Simulation summary

crystal; symmetry; functional; remark; result
ScCu3In2O6; #164; DFT (PBEsol); doubtful; directionally averaged hole effective mass (harmonic mean) 4.236 m0
B3NP2; Imm2; DFT (r2SCAN); -; directionally averaged hole effective mass (harmonic mean) 0.279 m0
LiIrS2; #164; GAM; -; "directionally averaged hole effective mass (harmonic mean) 0.898 m0; G_H 38.28 GPa; VRH Young's modulus 97.30 GPa; c11 188.8 GPa; c12 52.52 GPa"
ZrSn3S7Se; #156; SCAN; -; directionally averaged hole effective mass (harmonic mean) 0.567 m0
Sr2AuO2Br; #166; WC; doubtful; directionally averaged hole effective mass (harmonic mean) 5.804 m0
CsRbGe2F6; #6; r2SCAN+D3(BJ)-ATM+SOC; doubtful; directionally averaged hole effective mass (harmonic mean) 1.605 m0
BaSrBi2O2Te3; #8; DFT (r2SCAN); doubtful; directionally averaged hole effective mass (harmonic mean) 0.302 m0
HgAlSCl; #156; DFT (r2SCAN); -; directionally averaged hole effective mass (harmonic mean) 0.668 m0
MnAlSi; Pnma; DFT (r2SCAN); doubtful; directionally averaged hole effective mass (harmonic mean) 1.141 m0
RbLiZn3O4; #8; DFT (r2SCAN); -; directionally averaged hole effective mass (harmonic mean) 1.018 m0
ordered Mg0.5Zn0.5Se; #166; HISS; doubtful; directionally averaged hole effective mass (harmonic mean) 0.510 m0
Li2MnSnSe4; #82; PBEsol+U+SOC; -; "directionally averaged hole effective mass (harmonic mean) 0.561 m0; largest atomic spin magnetic moment 4.567 μ_B; largest absolute orbital contribution to an atom's magnetic moment 0.006 μ_B"
Li4Sr3SnSiN6; Cm; MS0; doubtful; directionally averaged hole effective mass (harmonic mean) 1.292 m0
In3Al2P3As2; #160; DFT (r2SCAN); -; directionally averaged hole effective mass (harmonic mean) 0.228 m0
RbScTe2; R-3m; DFT (r2SCAN); -; directionally averaged hole effective mass (harmonic mean) 0.321 m0
Cu2SiSe3; #36; DFT (r2SCAN); -; directionally averaged hole effective mass (harmonic mean) 0.660 m0
Mg2TaN3; C2/c; DFT (LDA); -; directionally averaged hole effective mass (harmonic mean) 0.610 m0
CsRb2I3; #164; DFT (r2SCAN); -; directionally averaged hole effective mass (harmonic mean) 1.271 m0
Sr2TaNbF14; Pm; DFT (PBEsol); -; "directionally averaged hole effective mass (harmonic mean) 3.948 m0; G_H 27.26 GPa; VRH Young's modulus 70.05 GPa; largest normal-mode wavenumber at the simulation cell's Brillouin-zone center 646.9 cm-1; SrTaF7–SrNbF7 mixing energy (P21/m endmembers as reference) 0.002 meV per atom; Poisson's ratio (Hill) 0.285"
YSc2In3TeS5; #8; HLE17; doubtful; directionally averaged hole effective mass (harmonic mean) 0.721 m0
GaAl2N2Sb; #4; AM05; -; directionally averaged hole effective mass (harmonic mean) 0.439 m0
Mg2CdZnO4; R-3m; DFT (LDA); doubtful; directionally averaged hole effective mass (harmonic mean) 1.077 m0
NaLiSn2Br6; R3; DFT (r2SCAN); -; directionally averaged hole effective mass (harmonic mean) 1.136 m0
ordered Ba5Sb0.5P3.5; #5; r2SCAN+rVV10; -; "directionally averaged hole effective mass (harmonic mean) 0.684 m0; Ba5P4–Ba5Sb4 mixing energy (Cmce endmembers as reference) 18.78 meV per atom"
RbGaC2O6; #148; DFT (PBEsol); doubtful; directionally averaged hole effective mass (harmonic mean) 4.277 m0
NaRhS2; #166; BLYP; -; directionally averaged hole effective mass (harmonic mean) 1.423 m0
ZnGa2HfN4; #121; DFT (LDA); doubtful; directionally averaged hole effective mass (harmonic mean) 2.109 m0
LaBiAl2O6; #44; DFT (LDA); doubtful: this method may have relaxed the cell to another structure than the given one; directionally averaged hole effective mass (harmonic mean) 1.559 m0
HfPbSi2O8; #119; SG4; -; directionally averaged hole effective mass (harmonic mean) 2.386 m0
barium triselenide (BaSe3); #7; DFT (PBEsol); -; directionally averaged hole effective mass (harmonic mean) 0.175 m0
NaSbTe2; #99; DFT (r2SCAN); doubtful: the gap is so narrow that the bands may be inverted; directionally averaged hole effective mass (harmonic mean) 0.066 m0
Mg2CdZnS4; #111; TASK; -; directionally averaged hole effective mass (harmonic mean) 0.644 m0